{"formula": "FeGa2Se4", "sg": "I-42m", "xc": "PET-OMat-S (machine-learned potential)", "heat of formation [eV atom⁻¹]": -0.4}
{"formula": "Ge2SSe", "sg": "Pmn21", "xc": "DFT-LDA", "remark": "doubtful: it includes the strain energy of another functional's geometry", "heat of formation [eV atom⁻¹]": -0.3}
{"formula": "Mg6AuSb", "sg": "Amm2", "xc": "r²SCAN", "heat of formation [eV atom⁻¹]": -0.2}
{"formula": "ordered AlSe0.25S0.75", "sg": "#164", "case": "P-3m1 order with 17% unlike pairs", "xc": "RPBE+D3", "heat of formation [eV atom⁻¹]": -0.9}